DFT results

Q: What does r2SCAN+rVV10 on rev-vdW-DF2 geometries give for an ordered monolayer of the silanetriol C2H8O3Si (O-H* + R-Si(OH)3 → O-Si(OH)2R* + H2O, R = ethyl) on 4H-SiC(0001), with one OH on each top Si atom (3.49 molecules per nm², 2 per cell) (remark: not checked against measurements; on the hexagonally stacked one of this polytype's two terraces; the silanes aren't cross-linked)?
A: The reaction energy per molecule (from the uncoated surface and the gas, negative if favourable) is -0.70 eV.